Simulation summary

## Sr3In4O9 [R32]
SevenNet-l3i5 (machine-learned potential) results
lowest optical-branch frequency at the BZ center (negative for an imaginary mode): -53.89 cm-1

## TaFe2 [Fd-3m]
PBEsol results
lowest optical-branch frequency at the BZ center (negative for an imaginary mode): 134.0 cm-1